Relaxed structures from a DFT study of N on O's site near the interface of amorphous Al2O3 on amorphous InGa3Zn2O8

They can include metastable forms and reference structures, such as a clean host or a free molecule. Learned potentials proposed many of the starting structures, and made any amorphous part.

A periodic cell (Al52Ga30In10NO157Zn20, charge +1), relaxed in r2SCAN:
270
Lattice="11 0 0 0 11 0 0 0 25.3497" pbc="T T T"
Ga 8.377 3.884 0.226
O 7.884 9.37 0.213
O 0.316 9.901 0.289
In 2.54 3.904 0.409
Zn 7.569 0.309 0.671
Zn 3.632 0.639 0.652
O 5.598 7.208 0.691
Ga 5.576 5.255 0.922
Ga 9.611 9.086 0.902
Ga 3.502 7.346 1.006
O 8.982 5.453 1.108
O 5.825 3.18 1.199
O 3.717 5.453 1.19
In 0.001 6.195 1.21
O 1.563 7.723 1.216
O 3.007 2.264 1.619
O 8.987 2.804 1.611
Zn 10.936 2.873 1.653
O 3.333 10.082 1.743
O 0.404 0.992 1.758
Zn 1.469 9.71 1.907
O 9.023 10.528 2.126
O 6.322 0.319 2.173
O 0.803 4.473 2.285
O 9.873 7.784 2.288
Ga 6.097 2.066 2.592
Zn 8.297 6.302 2.724
O 6.053 5.505 2.762
O 4.006 7.802 2.818
Ga 10.3 0.411 3.135
O 7.314 7.938 3.116
Ga 2.844 1.943 3.388
Zn 8.818 3.507 3.373
Ga 5.681 7.244 3.422
In 7.347 9.963 3.432
Ga 3.918 9.841 3.461
O 0.397 9.84 3.616
Zn 4.719 4.483 3.678
O 4.656 2.471 3.794
O 0.89 6.722 3.906
Ga 10.666 8.103 3.917
O 7.223 2.428 4.024
Ga 1.303 4.787 4.022
O 2.905 0.306 4.143
O 9.909 1.858 4.22
Zn 2.711 7.203 4.213
O 8.725 5.165 4.299
O 5.491 9.709 4.394
O 1.862 2.978 4.49
O 3.162 5.297 4.563
O 8.648 10.627 4.964
O 3.057 8.872 5.093
Zn 1.657 10.28 5.136
Ga 8.331 1.466 5.245
O 5.428 7.166 5.305
Ga 5.539 2.422 5.481
O 5.759 4.283 5.483
O 9.995 8.016 5.612
O 0.643 4.766 5.79
Ga 4.773 8.826 5.997
In 7.677 4.998 6.105
Zn 4.519 5.739 6.126
O 6.648 1.109 6.168
Zn 10.327 3.611 6.539
In 2.381 3.705 6.45
Zn 10.831 6.437 6.452
O 8.585 2.849 6.558
O 4.072 2.448 6.698
In 9.078 9.54 6.706
O 0.595 10.332 6.709
O 4.634 10.425 7.037
O 7.078 9.055 7.24
O 9.43 5.368 7.283
O 0.844 2.597 7.543
O 1.296 7.146 7.488
Ga 6.426 10.79 7.515
O 3.443 5.171 7.621
Zn 1.385 0.732 7.706
O 4.335 7.969 7.781
Ga 0.852 8.838 7.822
N 6.538 5.325 7.995
O 8.65 0.237 8.099
Ga 4.392 1.85 8.388
O 10.11 8.97 8.531
In 7.957 2.316 8.55
Zn 2.79 6.894 8.744
Ga 3.927 9.734 8.651
O 3.047 0.713 8.794
O 6.095 1.245 8.764
Ga 4.888 4.871 8.814
In 6.219 7.675 8.813
O 7.286 4.429 8.987
O 2.141 9.35 8.991
Zn 9.076 5.26 9.192
Ga 0.375 2.745 9.376
O 4.416 3.265 9.61
O 9.628 3.253 9.559
O 5.574 9.711 9.598
O 0.221 0.843 9.671
Ga 9.522 10.957 9.772
O 1.632 3.976 9.892
O 4.709 6.338 9.927
O 7.892 7.249 9.943
Ga 9.561 7.986 10.008
O 10.306 6.345 10.246
Zn 1.925 10.988 10.313
Zn 6.272 0.256 10.614
O 8.181 1.089 10.559
O 2.236 6.942 10.76
Ga 3.067 3.296 10.888
O 9.752 9.547 11.042
In 0.824 5.428 11.273
O 3.04 9.829 11.346
O 2.396 1.692 11.477
In 9.155 2.623 11.734
Zn 7.718 6.298 11.719
Ga 4.268 6.436 11.74
Ga 2.189 8.377 11.992
O 5.279 1.095 12.055
O 10.989 3.575 12.066
O 8.182 4.49 12.127
O 3.514 4.661 12.051
O 5.975 6.99 12.3
Zn 3.682 0.175 12.569
O 10.273 1.055 12.817
Ga 1.057 1.488 12.806
O 8.441 7.858 12.925
Ga 9.803 9.122 12.897
O 0.589 8.344 13.008
O 3.455 7.516 13.064
O 0.694 5.663 13.344
Ga 6.175 1.898 13.415
O 1.963 0.013 13.508
Ga 6.675 8.264 13.5
O 8.02 2.128 13.614
O 5.992 3.711 13.666
O 6.535 10.068 13.747
Al 7.828 4.127 13.829
Zn 4.121 4.169 13.786
Al 0.173 4.07 13.874
O 1.387 2.77 14.016
Al 0.722 7.095 14.316
O 9.709 10.038 14.477
Ga 9.441 0.953 14.6
O 9.532 4.027 14.578
O 7.502 5.644 14.773
Al 3.756 7.536 14.889
O 4.205 5.729 15.031
O 5.51 1.382 15.111
O 5.781 7.633 15.08
O 3.419 9.344 15.124
Al 2.045 10.485 15.167
O 2.099 6.854 15.332
O 10.339 7.307 15.341
Al 6.475 10.86 15.3
O 3.315 3.451 15.513
Al 5.888 5.811 15.625
Al 8.776 6.523 15.734
Al 1.522 2.527 15.807
O 0.845 4.309 15.817
O 8.062 0.401 15.901
O 10.569 1.923 15.867
Al 2.543 5.156 15.859
O 2.344 0.974 16.044
Al 9.981 9.015 15.995
O 0.72 9.667 16.046
O 8.293 8.245 16.098
Al 4.818 2.72 16.174
Al 9.847 3.581 16.373
O 5.86 4.145 16.472
O 5.784 9.823 16.518
Al 6.633 8.238 16.742
Al 4.122 9.392 16.773
O 8.155 2.887 16.949
O 9.041 5.2 16.916
O 4.106 7.667 17.007
O 6.742 6.395 17.169
Al 7.377 4.436 17.364
Al 8.036 1.227 17.477
O 2.652 5.311 17.604
O 4.394 1.971 17.671
O 2.96 10.228 17.666
O 1.633 2.6 17.756
Al 1.215 9.646 17.78
Al 2.768 1.058 17.921
Al 2.938 6.986 18.146
O 10.27 9.143 18.089
O 10.41 3.496 18.181
O 1.486 7.98 18.24
O 6.617 0.631 18.333
Al 1.292 4.353 18.367
O 9.452 0.842 18.468
Al 0.011 1.832 18.527
O 6.934 8.557 18.47
O 0.985 0.244 18.572
O 0.22 5.75 18.586
Al 9.56 5.08 18.949
Al 7.344 6.856 18.934
Al 10.846 7.454 18.96
O 7.608 4.8 19.08
O 9.091 6.889 19.073
Al 5.228 1.576 19.219
Al 9.555 10.278 19.337
Al 6.471 10.078 19.399
O 4.807 9.372 19.629
O 3.481 0.966 19.678
O 3.557 6.809 19.768
O 6.071 2.922 20.13
O 1.992 4.259 20.075
O 6.057 6.455 20.091
O 0.57 1.928 20.237
O 8.067 10.112 20.221
Al 1.089 0.179 20.468
Al 6.246 4.712 20.524
O 5.803 0.474 20.625
Al 5.003 7.85 20.622
O 2.197 9.76 20.582
O 9.887 4.72 20.669
O 0.28 7.514 20.681
Al 3.875 10.49 20.67
Al 3.048 5.511 20.826
O 10.545 10.345 20.763
Al 1.413 3.041 21.249
O 4.475 4.611 21.386
Al 6.681 1.821 21.479
Al 0.146 5.839 21.538
Al 1.829 8.167 21.529
O 6.354 8.621 21.577
O 1.902 6.266 21.927
O 3.693 8.213 21.876
Al 7.723 9.587 21.884
O 8.363 2.354 21.956
O 7.293 4.886 22.024
Al 8.977 4.213 22.136
O 1.108 0.434 22.264
O 2.79 2.463 22.262
O 0.51 3.991 22.389
O 4.015 10.939 22.477
Al 10.736 10.191 22.585
Al 4.238 3.404 22.661
O 9.21 9.064 22.712
O 7.22 0.119 22.839
O 5.727 2.462 22.842
O 9.883 6.03 22.778
Al 2.585 0.832 23.038
O 0.935 8.854 23.038
Al 6.678 5.777 23.432
O 5.103 6.399 23.416
Al 8.565 1.388 23.457
Al 9.348 7.48 23.543
Al 4.307 7.918 23.474
Al 5.486 10.816 23.502
O 10.053 0.481 23.882
O 9.339 3.743 23.934
O 7.675 7.123 24.035
Al 0.103 3.975 24.064
O 5.48 9.156 24.123
O 4.136 3.506 24.424
O 2.989 8.019 24.643
O 2.179 0.54 24.691
Al 5.78 2.599 24.763
O 6.716 4.592 24.819
Al 1.172 8.405 24.782
O 5.208 0.862 24.896
O 7.606 1.925 24.861
O 1 5.174 24.979
O 10.381 7.713 24.976
Al 6.665 8.208 25.047
O 0.584 2.601 25.073
Al 0.475 0.754 25.227

A periodic cell (Al52Ga30In10NO157Zn20, charge +3), relaxed in r2SCAN:
270
Lattice="11 0 0 0 11 0 0 0 25.3497" pbc="T T T"
Ga 8.456 3.969 0.078
O 0.337 10.005 0.243
Ga 5.327 5.088 0.263
In 2.489 3.871 0.433
O 7.882 9.147 0.37
Zn 3.655 0.78 0.811
Ga 9.617 9.18 0.839
O 6.251 6.673 0.948
O 3.708 5.498 1.125
O 9.017 5.458 1.082
Ga 3.165 7.245 1.085
Zn 8.044 1.069 1.156
O 5.847 3.299 1.174
In 10.981 6.269 1.182
O 1.463 7.887 1.307
O 9.034 2.822 1.461
Zn 0.04 2.954 1.638
O 0.35 1.054 1.759
O 2.975 2.369 1.795
Zn 1.352 10.021 1.911
O 9.068 10.63 2.086
O 3.132 10.541 2.229
O 9.87 7.895 2.262
O 6.587 0.792 2.387
O 0.657 4.625 2.372
O 4.244 7.902 2.464
Zn 8.404 6.563 2.618
Ga 5.794 6.931 2.748
Ga 5.908 2.478 2.811
Ga 10.243 0.501 3.239
Zn 8.962 3.688 3.169
O 7.193 7.991 3.271
In 7.259 10.033 3.268
Ga 3.897 9.446 3.423
Ga 2.8 2.042 3.594
O 5.888 5.392 3.714
O 0.372 9.994 3.704
Ga 10.661 8.239 3.872
O 7.266 2.957 4.048
O 0.904 6.943 4.05
O 4.601 2.237 4.077
Ga 1.13 5.009 4.112
O 8.854 5.352 4.128
O 9.871 2.068 4.162
O 5.353 10.096 4.373
O 1.669 3.133 4.519
O 8.639 10.863 4.771
O 2.801 0.615 4.913
O 2.751 5.468 5.03
O 3.157 8.779 5.033
Zn 4.587 5.754 5.087
Ga 7.976 1.604 5.177
Zn 1.681 10.048 5.186
In 7.234 4.681 5.386
O 9.749 8.09 5.433
Ga 4.656 0.979 5.516
Zn 2.07 7.222 5.635
Zn 10.537 2.998 5.782
O 0.184 4.838 5.78
Zn 9.79 6.174 5.835
O 5.404 7.277 5.909
Ga 5.042 9.023 5.948
O 6.439 1.028 6.106
O 8.572 2.87 6.442
In 2.407 3.896 6.439
O 5.362 4.426 6.5
In 8.971 9.669 6.511
O 3.657 2.171 6.823
O 6.939 9.203 6.838
O 0.831 10.316 6.901
Zn 1.994 0.887 7.007
O 8.189 5.819 6.969
O 4.582 10.45 7.065
O 0.872 2.519 7.241
Zn 6.765 7.18 7.285
O 1.472 7.409 7.45
O 3.557 5.307 7.611
N 5.007 5.163 7.674
Ga 6.45 10.816 7.705
O 8.418 0.221 8.046
Ga 0.703 8.906 8.113
O 9.848 8.828 8.262
In 7.896 2.46 8.413
Ga 4.255 1.883 8.509
O 6.005 1.436 8.712
Zn 2.826 6.77 8.696
O 4.166 8.151 8.754
O 3.016 0.503 8.858
Ga 0.166 2.789 8.932
Zn 8.491 5.337 8.931
Ga 3.988 9.92 9.122
O 9.568 3.571 9.227
O 7.419 7.361 9.197
O 7.066 4.098 9.41
Ga 5.334 4.52 9.437
O 10.861 1.052 9.595
O 5.868 10.044 9.573
Ga 9.311 0.051 9.719
O 1.384 3.951 9.73
Ga 9.058 8.064 9.726
O 4.13 3.133 9.826
O 1.13 9.288 9.883
Zn 1.507 0.159 10.093
In 5.678 7.932 10.232
O 9.615 6.402 10.32
O 4.77 5.953 10.42
O 8.113 1.306 10.46
Zn 6.268 0.648 10.63
O 1.994 6.689 10.599
Ga 2.614 3.184 10.891
O 9.274 9.56 10.867
In 0.277 5.351 11.028
O 3.454 9.654 11.022
O 2.187 1.476 11.388
Ga 2.015 8.477 11.432
In 9.147 2.62 11.678
Ga 3.457 6.065 11.676
O 10.96 3.496 12.002
Zn 8.046 6.34 12.011
O 5.197 1.122 12.116
O 6.365 7.469 12.077
O 3.086 4.357 12.22
O 8.255 4.485 12.182
Zn 3.629 0.06 12.364
O 10.217 0.9 12.704
O 0.593 8.384 12.723
Ga 9.873 9.254 12.702
Ga 0.994 1.281 12.829
O 3.347 7.5 12.78
O 0.538 5.653 13.112
O 8.664 7.891 13.076
O 1.991 10.814 13.411
Ga 6.2 1.788 13.473
Ga 6.897 8.452 13.55
O 8.056 2.068 13.616
O 6.042 3.628 13.618
Zn 4.198 4.035 13.741
Al 0.209 4.035 13.8
Al 7.862 4.039 13.847
O 6.681 10.236 13.81
O 1.348 2.636 13.945
Al 0.741 7.095 14.041
O 9.778 10.043 14.376
Ga 9.438 0.924 14.588
O 9.574 3.964 14.551
Al 3.749 7.477 14.577
O 7.548 5.604 14.729
O 4.275 5.718 14.858
O 5.878 7.646 14.973
O 3.458 9.225 15.026
O 2.123 6.778 15.069
Al 2.09 10.386 15.124
O 5.576 1.394 15.203
O 10.435 7.267 15.196
Al 6.536 10.898 15.417
O 3.34 3.424 15.474
Al 5.923 5.834 15.571
Al 8.885 6.47 15.637
Al 1.551 2.468 15.745
O 0.887 4.271 15.675
O 10.601 1.871 15.848
Al 2.552 5.14 15.76
Al 10.047 8.955 15.783
O 8.155 0.347 15.971
O 2.375 0.902 15.968
O 8.393 8.201 16.041
O 0.739 9.603 16.03
Al 4.839 2.736 16.199
Al 9.91 3.544 16.343
O 5.888 4.165 16.447
O 5.812 9.767 16.518
Al 6.723 8.21 16.697
Al 4.154 9.248 16.673
O 8.206 2.863 16.92
O 9.135 5.181 16.862
O 4.212 7.555 17.003
O 6.828 6.381 17.125
Al 7.451 4.438 17.293
Al 8.133 1.218 17.516
O 2.654 5.282 17.515
O 3.008 10.12 17.577
O 4.403 1.934 17.669
O 1.676 2.544 17.701
Al 1.226 9.554 17.779
Al 2.798 0.954 17.869
Al 3.029 6.92 18.129
O 10.466 3.45 18.178
O 1.553 7.878 18.221
O 6.68 0.61 18.344
O 10.394 9.087 18.264
Al 1.419 4.277 18.404
O 7.061 8.547 18.421
O 9.513 0.801 18.545
Al 0.09 1.777 18.54
O 1.091 0.189 18.562
O 0.341 5.638 18.83
Al 7.439 6.839 18.875
O 7.679 4.704 19.032
Al 9.633 4.987 19.009
Al 10.926 7.404 19.021
O 9.176 6.789 19.078
Al 5.235 1.52 19.197
Al 6.559 10.043 19.346
Al 9.608 10.222 19.422
O 3.525 0.855 19.668
O 3.667 6.74 19.745
O 4.966 9.282 19.752
O 2.245 4.116 20.044
O 6.155 6.403 20.02
O 6.037 2.881 20.132
O 0.704 1.885 20.237
O 8.086 9.996 20.298
Al 6.332 4.665 20.421
Al 1.233 0.124 20.471
O 5.814 0.422 20.633
O 2.331 9.675 20.641
Al 5.095 7.743 20.67
Al 4.01 10.439 20.73
O 9.875 4.639 20.777
Al 3.16 5.456 20.807
O 0.311 7.495 20.751
O 10.64 10.372 20.804
Al 1.603 2.951 21.258
Al 6.604 1.773 21.476
O 4.61 4.684 21.506
Al 0.257 5.755 21.512
Al 1.906 8.095 21.565
O 6.44 8.302 21.795
O 8.317 2.136 21.947
O 7.359 4.788 21.916
O 2.002 6.214 21.861
Al 7.745 9.406 21.95
Al 8.911 3.877 22.05
O 3.806 8.011 21.971
O 1.261 0.402 22.288
O 2.967 2.391 22.309
O 0.747 3.982 22.34
Al 10.835 10.183 22.582
O 4.133 10.783 22.597
Al 4.332 3.418 22.712
O 9.31 9.009 22.715
O 5.749 2.393 22.89
O 10.362 6.013 23.017
O 7.208 10.886 22.959
Al 2.729 0.768 23.103
O 1.025 8.852 23.057
Al 6.808 5.714 23.306
Al 8.505 1.124 23.449
Al 9.533 7.436 23.529
Al 4.355 7.818 23.599
Al 5.545 10.633 23.738
O 10.113 0.474 23.838
O 9.403 3.783 23.803
Al 0.126 4.308 23.923
O 5.241 6.303 23.883
O 7.852 6.981 23.943
O 5.524 8.954 24.374
O 4.248 3.656 24.495
O 6.826 4.4 24.571
O 2.978 7.974 24.714
O 2.242 0.656 24.774
O 7.665 1.876 24.804
Al 5.91 2.503 24.781
Al 1.176 8.484 24.803
O 5.174 0.843 24.98
O 0.6 2.768 25.038
O 1.111 5.289 25.035
O 10.441 7.782 25.009
Al 6.837 7.933 25.109
Al 0.49 0.885 25.164

A periodic cell (Al52Ga30In10NO157Zn20, charge +5), relaxed in r2SCAN:
270
Lattice="11 0 0 0 11 0 0 0 25.3497" pbc="T T T"
Ga 8.503 3.933 0.043
Ga 5.357 5.074 0.281
O 0.355 10.035 0.255
In 2.505 3.905 0.445
O 7.872 9.084 0.478
Zn 3.673 0.819 0.794
Ga 9.645 9.183 0.804
O 9.099 5.415 1.034
O 6.352 6.617 0.997
Ga 3.196 7.259 1.049
Zn 8.055 1.051 1.142
In 0.034 6.283 1.12
O 5.886 3.287 1.189
O 3.761 5.529 1.177
O 1.519 7.954 1.317
O 9.084 2.777 1.421
Zn 0.071 2.965 1.591
O 0.436 1.076 1.797
O 3.084 2.403 1.764
Zn 1.397 10.063 1.901
O 9.116 10.631 2.057
O 9.911 7.877 2.207
O 0.768 4.633 2.27
O 6.62 0.74 2.396
O 4.31 7.992 2.388
Zn 8.418 6.573 2.471
O 3.1 10.776 2.471
Ga 5.813 6.948 2.736
Ga 5.854 2.391 2.779
Zn 8.975 3.658 3.088
Ga 10.273 0.502 3.219
In 7.326 9.964 3.219
O 7.232 7.927 3.34
Ga 3.945 9.472 3.424
Ga 2.794 1.811 3.496
O 0.41 9.982 3.685
Ga 10.709 8.22 3.802
O 5.841 5.469 3.853
O 7.216 2.955 3.995
Ga 1.165 4.952 4.024
O 8.91 5.346 3.996
O 0.949 6.892 3.993
O 4.569 2.078 4.061
O 9.836 2.066 4.125
O 1.686 3.036 4.34
O 5.418 10.011 4.387
O 8.661 10.858 4.727
O 3.21 8.712 5.006
Ga 7.936 1.572 5.092
O 2.77 5.371 5.105
Zn 4.526 5.946 5.109
O 2.758 0.618 5.186
In 7.336 4.695 5.23
Zn 1.715 9.976 5.166
O 9.752 8.077 5.328
Ga 4.648 0.99 5.614
Zn 2.043 7.189 5.568
Zn 10.473 2.975 5.739
O 0.189 4.771 5.665
Zn 9.857 6.185 5.716
Ga 5.123 8.979 5.955
O 6.455 1.01 6.133
In 2.371 3.658 6.233
O 5.317 7.204 6.27
O 8.521 2.879 6.354
In 9.132 9.735 6.48
O 7.03 9.19 6.733
O 5.369 4.52 6.807
O 8.194 5.763 6.841
O 0.632 10.14 6.79
O 3.877 2.339 6.853
Zn 1.792 0.715 7.093
O 4.641 10.357 7.132
O 0.875 2.468 7.155
Zn 7.034 7.301 7.231
O 1.521 7.303 7.38
Ga 6.529 10.727 7.736
O 3.596 5.106 7.814
N 4.838 4.864 7.862
O 9.769 8.457 8.04
Ga 0.585 8.725 8.029
O 8.448 0.14 8.077
In 7.938 2.248 8.272
Ga 4.263 1.829 8.545
O 6.018 1.377 8.733
Zn 8.561 5.261 8.748
Zn 2.738 6.809 8.739
O 2.971 0.484 8.757
Ga 0.224 2.682 8.9
O 4.149 8.052 8.932
O 9.577 3.45 9.074
Ga 3.991 9.873 9.081
O 10.989 0.895 9.24
O 7.386 7.184 9.19
O 7.18 3.943 9.513
Ga 9.062 7.915 9.633
O 5.863 9.982 9.575
O 1.421 3.805 9.754
O 1.014 9.124 9.767
O 4.201 3.091 9.893
Ga 5.502 4.407 9.874
O 9.785 6.25 9.96
Zn 1.517 0.013 10.137
Ga 9.527 0.088 10.052
In 5.766 7.918 10.289
O 8.157 1.3 10.475
O 1.982 6.56 10.543
Zn 6.321 0.577 10.63
O 4.936 5.901 10.665
O 9.061 9.4 10.702
In 0.266 5.235 10.935
O 3.218 9.779 10.92
Ga 2.658 3.097 10.961
In 8.704 3.152 11.186
Ga 1.911 8.427 11.338
O 2.192 1.42 11.433
Ga 3.409 6.022 11.681
O 10.646 0.044 11.772
O 10.623 3.368 11.87
O 5.232 1.058 12.098
O 3.093 4.316 12.254
O 8.125 4.786 12.25
O 6.191 7.826 12.267
Zn 3.631 0.053 12.368
Ga 9.922 9.429 12.521
Zn 7.737 6.591 12.597
O 3.139 7.543 12.639
O 0.483 8.268 12.605
Ga 0.912 0.956 12.757
O 0.432 5.456 13.017
O 8.577 8.282 13.177
Ga 6.264 1.598 13.538
O 6.123 3.5 13.518
O 2.06 10.706 13.493
O 8.148 1.962 13.57
Al 10.937 3.845 13.64
Zn 4.385 4.21 13.74
Ga 6.843 8.867 13.658
O 0.845 2.316 13.932
Al 7.803 4.068 13.867
Al 0.649 6.95 13.859
O 6.52 10.607 14.063
O 9.866 10.346 14.275
O 4.639 6.042 14.401
Al 3.547 7.425 14.391
O 9.433 3.889 14.582
O 7.576 5.762 14.666
Ga 9.205 1.018 14.845
O 2.061 6.548 14.893
O 10.395 7.283 15.009
O 3.479 9.094 15.009
O 6.224 7.947 15.161
Al 2.174 10.345 15.238
O 5.518 1.62 15.326
O 3.36 3.683 15.365
Al 10.123 9.037 15.495
O 0.692 4.107 15.607
Al 5.957 6.156 15.581
Al 8.867 6.612 15.714
Al 6.335 0.129 15.761
Al 1.219 2.308 15.758
Al 2.219 5.005 15.788
O 2.335 0.963 15.939
O 0.723 9.588 16.029
O 10.432 1.848 16.085
O 8.036 0.396 16.171
Al 4.768 2.985 16.239
O 8.628 8.388 16.175
Al 9.866 3.634 16.387
O 5.862 4.421 16.419
Al 4.156 9.074 16.676
O 5.729 9.833 16.732
O 9.16 5.26 16.829
Al 6.957 8.45 16.772
O 4.164 7.363 16.94
O 8.149 2.969 16.989
O 7.005 6.551 17.126
Al 7.439 4.585 17.297
O 2.942 10.084 17.39
O 2.389 5.261 17.507
Al 8.103 1.353 17.669
O 4.329 2.112 17.686
O 1.593 2.546 17.683
Al 2.765 0.986 17.834
Al 1.155 9.538 17.809
Al 2.967 6.84 18.12
O 10.475 3.562 18.237
O 1.51 7.833 18.208
O 6.61 0.713 18.379
O 1.097 0.208 18.545
O 7.177 8.665 18.512
O 10.452 9.145 18.491
Al 0.062 1.798 18.551
Al 1.365 4.224 18.572
O 9.476 0.884 18.661
Al 7.493 6.927 18.917
O 7.678 4.77 19.045
O 9.232 6.789 19.105
Al 5.165 1.611 19.201
Al 9.614 4.991 19.153
Al 10.931 7.475 19.153
O 0.411 5.615 19.309
Al 6.537 10.133 19.415
Al 9.584 10.286 19.523
O 3.517 0.835 19.602
O 3.698 6.701 19.695
O 4.966 9.3 19.752
O 6.189 6.465 20.024
O 6.012 2.937 20.148
O 2.397 4.032 20.06
O 0.738 1.93 20.217
Al 6.331 4.721 20.438
O 8.054 10.107 20.39
Al 1.232 0.158 20.473
O 2.325 9.703 20.642
O 5.76 0.472 20.654
Al 5.098 7.764 20.671
Al 4.004 10.456 20.731
Al 3.187 5.46 20.809
O 9.786 4.585 20.861
O 0.267 7.628 20.866
O 10.623 10.494 20.877
Al 1.673 2.92 21.288
Al 0.278 5.755 21.395
Al 6.574 1.812 21.479
O 4.645 4.753 21.559
Al 1.898 8.13 21.595
O 2.006 6.253 21.794
O 6.427 8.325 21.832
O 7.335 4.79 21.943
O 8.287 2.111 21.962
O 3.813 8.014 21.962
Al 7.747 9.416 22.004
Al 8.854 3.833 22.096
O 1.297 0.48 22.29
O 3.035 2.394 22.345
O 0.818 4.013 22.291
Al 10.857 10.234 22.613
O 4.149 10.765 22.615
Al 4.363 3.465 22.74
O 9.329 9.034 22.742
O 5.76 2.414 22.915
O 10.44 6.021 22.985
O 7.215 10.866 23.024
Al 2.77 0.772 23.122
O 1.073 8.938 23.082
Al 6.838 5.729 23.33
Al 8.506 1.105 23.455
Al 9.594 7.436 23.489
Al 4.391 7.848 23.585
O 9.455 3.785 23.79
Al 0.164 4.404 23.841
Al 5.557 10.63 23.761
O 10.129 0.497 23.862
O 7.908 6.989 23.942
O 5.305 6.362 23.956
O 5.542 8.964 24.416
O 4.283 3.704 24.522
O 6.859 4.403 24.584
O 3.003 7.988 24.695
O 2.271 0.614 24.791
O 7.686 1.89 24.805
Al 5.936 2.513 24.785
Al 1.216 8.536 24.802
O 5.2 0.851 24.998
O 0.659 2.783 25.024
O 1.182 5.329 24.985
O 10.491 7.802 24.981
Al 6.85 7.904 25.104
Al 0.521 0.912 25.154
